[r2SCAN+rVV10] K3CuCl5 (potassium copper chloride) (Ibam, orthorhombic): copper site moment = 0.59 μB
[r²SCAN] intermetallic Mg2MnRh9 (P4/mmm, tetragonal): manganese site moment = 3.77 μB
[r²SCAN] intermetallic Co2Ni3Pd (R-3m, rhombohedral): nickel site moment = 0.85 μB, palladium site moment = 0.30 μB
[r²SCAN] intermetallic ZrTiTa2 (F-43m, cubic): zirconium site moment = 0.17 μB, titanium site moment = 1.14 μB
[r2SCAN+U] Fe10OF19 (Amm2, orthorhombic): oxygen site moment = 0.12 μB
[r2SCAN+U] Rb3Ba2UO6 (rubidium barium uranium oxide) (C2/m, monoclinic): uranium site moment = 0.91 μB
[r2SCAN+U+rVV10] RbWBr6 (C2/c): tungsten site moment = 0.77 μB
[r²SCAN] KAgRu2O8 (C2/m): silver site moment = -0.06 μB, ruthenium site moment = 0.42 μB